crystal & space group & system & theory & result & experiment \\
\hline
ULi$_3$F$_6$ & P2$_1$/m & - & r²SCAN+U & mass density 5.72 g/cm3; energy relative to competing phases 42 meV per atom & - \\
monazite-type neodymium arsenate & - & - & r²SCAN+rVV10 & V/N 13.2 Å³/atom & - \\
MgNaKBr$_4$ & Pnma & temperature: 300 & Boltzmann equation in PET-MAD, on a structure that the potential relaxed and DFT didn't & MLIP-BTE average phonon linewidth normalized by frequency at room temperature 8.25 % & - \\
PdBiSbO$_6$ & P312 & - & vdW-DF-cx & computed VBM–CBM gap 0.86 eV & - \\
BaLuYTiO6 & Pc, no. 7 & - & r²SCAN with the gap of HSE06, with independent particles & maximum principal long-wavelength index of refraction 2.10; Wemple–DiDomenico oscillator energy 8.9 eV & - \\
Mg2Fe3Si3N8 & C2 & - & r2SCAN & bulk elastic modulus 187 GPa & - \\
delafossite LuAgO2 & R-3m & - & r2SCAN & mass density 8.38 g/cm3; energy relative to competing phases -4 meV per atom; atomisation energy per atom 5.69 eV per atom & - \\
Zn$_{15}$CdAg$_5$Cu$_{15}$Mg$_4$ & R$\bar{3}$m & - & r²SCAN, from the optical spectrum & free-carrier plasma frequency ω$_p$ 7.99 eV & - \\
CuKS$_2$ & P4/mbm & - & HSE06 & computed VBM–CBM gap 1.53 eV & - \\
In$_2$Ag$_4$ZrMg$_5$ & P4/mmm & spin-orbit: if heavy & r2SCAN & electrical resistivity of a square nanowire 8 nm wide at room temperature (r2SCAN, with any SOC correction) 22.0 uOhm cm & - \\
aluminum arsenate & Cmmm & - & r2SCAN & r2SCAN full-QHA average linear CTE at room temperature 6.2 ppm/K; fraction of the positive contribution to thermal expansion canceled by modes with negative Grüneisen parameters at room temperature (r2SCAN) 0.00 %; r2SCAN lattice thermal conductivity to linear CTE ratio κ$_L$/α at room temperature 8.30 MW/m & - \\
LaSn6Ru3IrTe6 & R-3 & - & r2SCAN & bulk elastic modulus 88 GPa & - \\
YAg3OIBr3 & P4/nmm & - & r2SCAN & V/N 24.3 Å³/atom & - \\
Re$_2$MoB$_6$ & Cmcm & - & time-dependent LDA & main EELS peak energy (TDDFT) 26.6 eV & - \\
HfVO3 & Pna21 & - & r²SCAN+U & bulk elastic modulus 173 GPa & - \\
Nb$_2$Au$_3$Cu$_3$Se$_8$ & P222 & - & r2SCAN & net magnetic moment μ 0.00 μ_B/atom & - \\
PbZn$_3$Nd & I4mm & - & r2SCAN & bulk elastic modulus 68 GPa & - \\
In3Ga2Al5Sb8As2 & P1 & (-123) surface & r2SCAN & surface energy σ 0.59 J/m2 & - \\
chalcopyrite beryllium silicon nitride & - & - & r2SCAN & r2SCAN-calculated ε$_{inf}$ 4.29 & - \\
cesium samarium rhenium nitride Cs2SmReN4 & Pmn21, orthorhombic & temperature: 300 & r2SCAN & r2SCAN BTE lattice thermal conductivity along c at room temperature 0.72 W/m·K & - \\
($\bar{1}$11)-oriented Mn$_4$CaO$_5$ surface & P$\bar{1}$ & - & r²SCAN+U & IP 3.91 eV & - \\
CuAsTeSe & P2$_1$/c & temperature: 600, bands: hse06, carriers: holes, doping: 19 & perturbation theory (r²SCAN) & ε$_{inf}$ specified in the AMSET settings 13.0 & - \\
RuTcSc$_2$ & Fm$\bar{3}$m & - & r2SCAN & net magnetic moment μ 0.00 μ_B/atom & - \\
(010)-oriented Ga$_2$Zn$_3$Te$_4$ surface & Pmm2 & - & r²SCAN+rVV10 & surface energy σ 0.44 J/m2 & - \\
(31$\bar{2}$)-oriented VMg$_4$O$_5$ surface & C2/m & - & r²SCAN+U & surface energy σ 1.17 J/m2 & - \\
Nb$_3$S$_2$ & I4/mmm & - & rev-vdW-DF2 & net magnetic moment μ 0.00 μ_B/atom & - \\
Bi$_4$Se$_5$S & C2/m & - & the Bethe-Salpeter equation for an X-ray absorption spectrum (on r²SCAN's bands) & σ$_{abs}$ at the first S K-edge XAS peak (BSE) 0.29 Mb & - \\
(101)-oriented Be$_2$SiS$_4$ surface & I$\bar{4}$2m & - & r2SCAN & surface energy σ 0.40 J/m2 & - \\
gallium(II) sulfide & P2/m & - & HSE06+D3 & computed VBM–CBM gap 2.67 eV & GaS (P63/mmc): band gap = 2.53 eV \\
SnAl$_4$Rb$_2$Te$_8$ & C2 & - & r2SCAN & bulk elastic modulus 15 GPa & - \\
OsPS & P2$_1$/c & - & r²SCAN+rVV10 & net magnetic moment μ 0.00 μ_B/atom & - \\
GaIn$_3$Sb$_4$ & I$\bar{4}$2m & - & r²SCAN+rVV10 & r2SCAN-BTE κ$_l$ ∥ a at room temperature 11.94 W/m·K; lattice thermal cond. κ$_{latt}$ ∥ b (T = 300 K, r2SCAN, Boltzmann eq.) 11.94 W/m·K; r2SCAN BTE lattice thermal conductivity along c at room temperature 10.81 W/m·K; phonon mean free path at 50% cumulative lattice thermal conductivity at room temperature (BTE, r2SCAN) 253.8 nm; directionally averaged lattice thermal conductivity κ$_l$ at room temperature for a monoisotopic composition (Peierls–Boltzmann equation, r2SCAN) 11.62 W/m·K; proportion of heat-carrying phonon scattering due to four-phonon interactions in an r2SCAN BTE calculation at room temperature 19.7 % & - \\